{"formula": "rhombohedral bismuth telluride", "sg": "R-3m, #166", "case": "Mo_Bi", "xc": "r²SCAN+rVV10 with HSE06 band edges", "remark": "a further charge may be stable; this method missed its lab check", "only stable charge [e]": 0.00}
{"formula": "MgZn7Se8", "sg": "F-43m", "case": "interstitial Ar, an ordered alloy", "xc": "r²SCAN with HSE06 band edges", "remark": "a lower state may be missing", "only stable charge [e]": 0.00}
{"formula": "cubic ordered Ga0.875Al0.125As", "sg": "F-43m, #216", "case": "Sc_Ga, ordered alloy, 24g Wyckoff site, 4-fold As coordination, average bond length 2.46 Å", "xc": "HSE", "only stable charge [e]": 0.00}
{"formula": "MgZn3Se4", "sg": "P-43m", "case": "Be on Zn's site, an ordered alloy", "xc": "HSE", "only stable charge [e]": 0.00}